DFT results

Q: What does r2SCAN+rVV10 give for ZrGeTe (P4/nmm, #129)?
A: The compression modulus is 51 GPa.

Q: What does r2SCAN give for the (110) face of Mg₁₇Ga₁₂ (I4̄3m, #217)?
A: The specific surface energy is 0.65 J/m^2.

Task: estimate the r2SCAN result for Ba₃Ho₂O₅Cl₂ (I4/mmm, #139) (remark: 4f moments left out).
Answer: net spin moment 0.00 Bohr magnetons per atom

Q: What does r2SCAN give for the (013) surface of Fe2Ga (Pnma)?
A: The electron work function is 4.66 eV.